| Crystal | Space group | System | Theory | Remark | Result |
|---|---|---|---|---|---|
| AlH(CH3)2(a) → Al(CH3)2(a) + H(a) on Al-terminated Al3Ti(110) predosed to a coverage of 6.4 I atoms/nm² | - | surface cell area 1.4 nm² | r2SCAN+rVV10//rev-vdW-DF2 | the same calculation in rev-vdW-DF2 missed its lab check on clean surfaces' barriers; the surface itself rearranges; the layer rearranges into a lower form than its reference; an adsorbed state may be short-lived; the layer has a lower arrangement that the search missed; the barrier may be far too high, as the path may not begin at the reactant's lowest pose; counts from the reactant's rearranged layer; the top may be too high, as its layer is in a higher form than the reactant's | E_a from the adsorbed reactant 0.23 eV |
| polar orthorhombic (Pca21) Hf0.5Zr0.5O2 with Sr on 6.25% of the cation sites and compensating vacancies on 3.12% of the O sites | - | ε_xx = ε_yy = 0% referred to the polar phase's (111) plane, this phase's own lowest-energy orientation, one SQS realization, Hf15Zr15Sr2O62 | DFT (LDA) | not checked against measurements | shortest axis of the pseudocubic unit cell 5.003 Å; b_pc (a_pc ≤ b_pc ≤ c_pc) 5.064 Å; max(a_pc, b_pc, c_pc) 5.215 Å |
| β-Si3N4(0001) with 6.0 NH2 and 6.0 NH per nm² | - | C atom (in a molecule with no bond to the surface; bonded to 2 H, C and Si) of intact adsorbed (3-aminopropyl)triethoxysilane, coverage 0.67 per nm² | r2SCAN+rVV10 | - | carbon–hydrogen bond length 1.10 Å; internuclear distance of the carbon-carbon bond 1.53 Å; carbon–silicon bond length 1.85 Å; height relative to the topmost heavy atom of the surface before adsorption 2.9 Å |
| α-cristobalite SiO2(101) with 4.9 Q³ silanols/nm² | - | surface O atom (bonded to Si, and to Ti of the adsorbate; 0.3 Å below the adsorbate-free surface's top heavy atom) beside the adsorbed product of the step O-SiMe3* + Ti(OiPr)4 → O-Ti(OiPr)3* + SiMe3(OiPr) (earlier: SiMe3(NMe2) binds at O-H and loses NMe2 as HNMe2), at a coverage of 0.61/nm² | r2SCAN ΔSCF on r2SCAN+rVV10 geometries | its lab check passed, but had no case like this; the product may have lower forms | O 1s core ionization energy (relative to the vacuum level of the surface with no adsorbate, calibrated using one experimental peak) 536.90 eV; ΔE_B(O 1s) relative to the substrate line -1.07 eV; initial-state part of BE(O 1s) − BE(substrate O 1s) -0.22 eV; final-state (screening) contribution to the O 1s binding energy shift from the substrate line -0.85 eV |
| interstitial H in amorphous In-Zn oxide (In:Zn = 1:3) | - | - | hybrid DFT (HSE06) | a learned potential made the glass; not checked against measurements | site-to-site spread (SD) of the lowest single-hop O–O proton transfer barrier, q = +1 0.18 eV |
| an O vacancy near the interface of HfO2/SiO2 on Si(001) | - | 2.3 Å into the amorphous SiO2 from interface 3, the second interface of SiO2 with HfO2, at a site bonded to 2 Si | hybrid DFT (HSE06) | one site in one model | net spin moment, q = +2 0.00 Bohr magnetons; shortest distance between Si atoms on opposite sides of the vacancy, charge state +2 6.15 Å |
| SiH3SiH2 on Si-terminated tetragonal MoSi2(112) with 5.6 preadsorbed I atoms per nm² | - | surface cell area 1.24 nm² | optB88-vdW//rev-vdW-DF2 | the same calculation in rev-vdW-DF2 missed its lab check on clean surfaces; the surface itself rearranges; the layer rearranges into a higher form than its reference, and a lower one may exist; the search may have missed a lower arrangement of the layer | ΔE_form (ref. SiH4(g) and H2(g)) -0.06 eV; adsorption energy penalty vs. the clean surface (positive = weaker binding) 0.87 eV |
| Ce-doped ZnO (P63mc, 2.08% of Zn sites substituted, 8.8×10²⁰ cm⁻³) | - | neutral dopant superlattice, lattice fixed at the undoped r2SCAN value, C_s site, without SOC | LAK on r2SCAN geometries | not checked against measurements; another form is close in energy, and other methods may prefer it; the relaxation didn't fully converge | VBM shift upon doping, with host-core alignment -0.010 eV; valence-band-edge spectral weight after doping 92 %; Ce-projected weight of the valence-band edge 0.1 %; VB edge exchange splitting (minority spin minus majority spin) 0.000 eV; ΔE_C on doping (host-core aligned) 0.050 eV; retained spectral weight at the conduction band minimum (CBM) 95 % |
| Ge(111) surface with each topmost Ge atom bonded to one H atom | - | etch step (*Ge)GeF3 + HF(g) → *GeH + GeF4(g) (HF breaking the last Ge-Ge back bond; once the site has reacted with 2 HF), 1.25 nm² surface cell | RPBE//r2SCAN+rVV10 | r2SCAN+rVV10 missed its lab check on barriers; a barrierless path may exist; may include the relief of strain in an etched pit; other bonds change too | reverse activation energy relative to the adsorbed products 1.12 eV |
| Mo2C | Pbcn | F trapped at a vacancy of Mo, F next to 3 Mo and 1 C | DFT (r2SCAN) | rough, from a coarse k-mesh | defect relaxation volume 1.0 Å3 |
| clean Si(001)-2×1 whose outermost atomic layer is As | - | neutral Pb atom on Si's site, 2.36 nm² surface cell | RPBE//r2SCAN+rVV10 | r2SCAN+rVV10 missed its lab check; includes a rearrangement of the surface | ΔE(9→3) under a dimer row, negative when favorable 0.29 eV |
| amorphous InZnO_x (In/Zn = 1/2) | - | Zn atom (bonded to 4 O; 3.86 Å from the defect) at an O vacancy holding one H (charge -1; as H on metal; the missing O was bonded to 4 Zn; nearest metals Zn at 1.8 Å, Zn at 1.8 Å, Zn at 2.0 Å, Zn at 2.1 Å and Zn at 2.9 Å) | DFT (r2SCAN) | such values missed their lab check; a learned potential made the glass; it may ionize in a larger cell; metals trap two of the electrons, and in HSE06 such forms are almost never as stable as charge +1 | electric quadrupole interaction constant C_Q(⁶⁷Zn) 19.5 MHz; EFG asymmetry parameter η 0.20 |
| monoclinic ZrO2 | P21/c | Sc on Zr's site next to interstitial H, charge +1, spin 1/2, about C1 symmetry, nucleus: Zr with 7 O at 2.02 to 2.29 Å, 2.18 Å from the atom with the most spin | r2SCAN on HSE06 geometries | a lower, rearranged state exists; the isotropic part lacks core polarization; in a test radical the isotropic part was over 25% off the all-electron value | ⁹¹Zr anisotropic hyperfine coupling constant b (A∥ = a + 2b) 0.43 MHz |
| F-terminated m-HfO2(-111) (18.3 F nm⁻²) | - | Si atom (bonded to 3 H and N) of intact adsorbed SiH3(NiPr2), at a coverage of 0.76/nm² | PBEsol ΔSCF on r2SCAN+rVV10 geometries | not checked against measurements; the surface is metastable, as it has a lower form; a bond of the surface opens | shift in Si 2p3/2 binding energy from that of Si bonded to 3 H and N in SiH3(NiPr2) vapor 0.36 eV |
| post-reactive complex for In(CH3)2F + Al(CH3)3 → In(CH3)3 + Al(CH3)2F (ligand exchange, gas phase) | - | spin multiplicity 1 | PW6B95-D3(BJ)//ωB97X-D3(BJ) | not checked against measurements | enthalpy at 298 K with respect to the infinitely separated reactants -160.1 kJ/mol |
| hexagonal GaN | - | interstitial Be atom next to a B-on-Ga substitution (Be_i–B_Ga), charge +1, spin 1/2, about Cs symmetry, nucleus: B with 3 N at 1.51 to 1.65 Å and 1 Be at 1.89 Å, part of the defect and with the most spin | hybrid DFT (HSE06) | this charge is never the stable one | C_Q(¹¹B) 1.09 MHz; EFG asymmetry parameter η 0.74; N↑ − N↓ in the atom's Voronoi cell 0.502 electrons; s contribution to the site's PAW-sphere spin magnetisation 0.055 electrons; p-orbital spin population in the atom's PAW sphere 0.245 electrons |
| Mg_Co at the Si-terminated CoSi2(111)/N-terminated WC-type TaN(0001) coincidence interface | - | area per solute 0.86 nm², supercell with 7:12 surface cells, rotation angle 10.9°, in-plane strains in TaN of -2.2% and -2.2% | RPBE | not checked against measurements; an idealized interface, with no sites tried inside the TaN; may depend strongly on the coverage; a lower structure may exist; the clean interface may be only metastable; the solute relaxes over 1 Å off that site | segregation energy from its most stable form, off the lattice sites beside an empty Co site, in bulk CoSi2 (negative if bound) (most stable site) -3.30 eV |
| reaction MoO2(acac)2* → MoO(acac)2* + O* on Mo(110) precovered with 14.3 Al per nm² | - | 1.75 nm² cell, acac: acetylacetonate | harmonic transition-state theory on r2SCAN+rVV10//rev-vdW-DF2 | the same calculation in rev-vdW-DF2 missed its lab check on clean surfaces' barriers; no saddle, as the path falls straight to the products; may be too fast, as any rise to the separated fragments isn't counted | log10 of the rate constant of the forward reaction in s⁻¹ at 200 °C 13.0; log10 of the rate constant of the forward reaction in s⁻¹ at 300 °C 13.1; log10 of the rate constant of the forward reaction in s⁻¹ at 400 °C 13.1; log10 of the reactive sticking coefficient at 300 °C 0.0 |
| SiH3CH3(ads) → SiH2CH3(ads) + H(ads) on Si-terminated CoSi2(111), CH3-precovered at 5.4 nm⁻² | - | surface cell area 1.12 nm² | rev-vdW-DF2 | this method missed its lab check on clean surfaces' barriers; the surface itself rearranges; DFT didn't follow the whole path | E_a from the adsorbed reactant 0.51 eV; reverse activation barrier from the separately adsorbed products 1.44 eV; transition-state energy relative to the gas-phase reactant 0.17 eV |
| Si(100) (2×1) surface with two H per dimer, one on each dimer atom | - | reaction Si-H* + Sb(OEt)3 → Si-Sb(OEt)2* + EtOH (ligand exchange on a hydrogen-ended surface), 1.18 nm² surface cell | ωB97M-V//r2SCAN+rVV10 | not checked against measurements; includes a rearrangement after desorption | effective energy barrier including the desorption step (largest climb from any state to any later state) 1.11 eV |
| x = 1.5 composition of a-SiOₓ modeled by Si44O66 | - | reaction Si-Si + HCl → Si-Cl + H-Si of one molecule with one Si-Si bond, for a typical Si–Si bond of 2.31 Å, with 1 O and 3 Si neighbors on the attacked atom and 3 O and 1 Si on the leaving atom, whose other bonds make angles of 105°, 111° and 116° with this bond | PBE0-D3(BJ) on r2SCAN+rVV10 geometries | not checked against measurements; the glass is a bond-switching model | pre-reaction complex (PRC) formation energy from the free gas molecule and the empty glass host -0.28 eV |
| La in place of Hf at the 180° domain wall on (010) in polar orthorhombic (Pca21) HfO2 | - | with the tetragonal pattern reversed and the polar layers in register, which is locally Pbca, at +1% biaxial strain across the polar axis, charge -1, defect at (0, 0, 0) of the non-polar parent's cell, one defect per 53 Å² of wall, wall moving with oxygen crossing the cation plane | PBEsol on r2SCAN+rVV10 geometries | not checked against measurements | intrinsic domain-wall motion barrier (no defect) for the same wall area 0.836 eV |
| fluorinated wurtzite ZnO(10-10), with 11.9 F per nm² | - | O atom (bonded to C, and to Zn of the surface; accepting an H bond from O) of intact adsorbed acetylacetone (enol), coverage 0.75 per nm² | PBEsol ΔSCF on r2SCAN+rVV10 geometries | its lab check passed, but had no case like this; the surface is metastable, as it has a lower form; at best metastable, as a reacted form is lower; a bond of the surface opens | O 1s core ionization energy (relative to the vacuum level of the surface with no adsorbate, calibrated using one experimental peak) 538.79 eV; ΔE_B(O 1s) relative to the substrate line 1.60 eV |
| hexagonal La2O3 | P-3m1 | Co-on-La substitution (Co_La), charge +3, spin 5/2, about Cs symmetry, nucleus: La with 7 O at 2.34 to 2.72 Å, 3.99 Å from the atom with the most spin, mean of 2 alike | DD-PBE0 on HSE06 geometries | a lower, rearranged state exists | N↑ − N↓ in the atom's Voronoi cell 0.005 electrons |
| amorphous 2:3:1 indium-gallium-zinc oxide | - | O atom (bonded to 4 In; 3.64 Å from the defect) at an O vacancy (charge 0; the missing O was bonded to 2 In, 1 Ga and 1 Zn; nearest metals Zn at 1.6 Å, Ga at 1.7 Å, In at 2.4 Å, In at 2.6 Å and In at 3.5 Å) | LAK on r2SCAN geometries | such values missed their lab check; a learned potential made the glass; the sign means little, as η is near 1 | C_Q(¹⁷O) 1.55 MHz |
| gas-phase protolysis Ir(MeCp)(cod) + N2H4 → Ir(NH2NH)(cod) + MeCpH | - | MeCpH: 1-methylcyclopentadiene, cod: 1,5-cyclooctadiene | ωB97X-D3(BJ) | - | first reactant's reacting Ir–C bond length 2.20 Å; Mayer bond order in reactant 1 of the Ir–C bond involved in the reaction 1.95; q_Hirshfeld(Ir) in the first reactant 0.19 e; bond distance d(H–N) (reactant 2, reacting bond) 1.02 Å; BO_Mayer(H–N) of the reacting bond in reactant 2 0.99 |
| the reaction AlH(CH3)2* → Al(CH3)2* + H* on Al/Sc-terminated Al3Sc(111) precovered with 8.6 Br per nm² | - | 1.16 nm² cell | r2SCAN+rVV10//rev-vdW-DF2 | the same calculation in rev-vdW-DF2 missed its lab check on clean surfaces' barriers; the saddle has no imaginary mode on a rigid slab; any barrier to entering the layer is left out | transition-state energy relative to the gas-phase reactant -0.93 eV |
| atomic C adsorbed on Ir(111) precovered with 3.9 N per nm² | - | 1.03 nm² cell | RPBE//rev-vdW-DF2 | the same calculation in rev-vdW-DF2 missed its lab check on clean surfaces | ΔE_form (ref. CH4(g) and H2(g)) 2.33 eV; adsorption energy penalty vs. the clean surface (positive = weaker binding) 0.59 eV |
| gas-phase protolysis ScCp3 + N2H4 → Sc(NH2NH)Cp2 + CpH | - | - | ωB97X-D3(BJ) | - | TS entropy at 298 K and 1 bar relative to separated reactants (singlet pathway, step 2 of 2) -157.7 J/(mol K); ΔZPVE (TS minus isolated reactants, singlet PES, step 2 of 2) -11.4 kJ/mol |
| amorphous InZnO_x (In/Zn = 2/1) | - | In atom (bonded to 6 O at 2.14 to 2.26 Å), pristine structure from quench run 3 | DFT (r2SCAN) | such values missed their lab check, which had only other elements; a learned potential made the glass | C_Q(¹¹⁵In) 149 MHz; EFG asymmetry parameter η 0.63 |
| Re | P6_3/mmc | freestanding [10-10]-oriented nanowire, 0.48 nm in diameter,, 6 atoms in one repeat length | DFT (r2SCAN) | this method missed its lab check on elements' work functions; magnetic here, unlike the bulk, perhaps spuriously | work function Φ 4.23 eV |
| Ta(CH3)3Cl2(ads) → Ta(CH3)3Cl(ads) + Cl(ads) on Al-terminated Al3Ta(110), CH3CH(CH2)CH3-precovered at 3.6 nm⁻² | - | surface cell area 1.4 nm² | r2SCAN+rVV10//rev-vdW-DF2 | the same calculation in rev-vdW-DF2 missed its lab check on clean surfaces' barriers; the barrier may be too high, as the path starts above the reactants' lowest state; the saddle has no imaginary mode on a rigid slab; the layer rearranges into a higher form than its reference, and a lower one may exist | E_a from the adsorbed reactant 1.03 eV; transition-state energy relative to the gas-phase reactant 0.52 eV |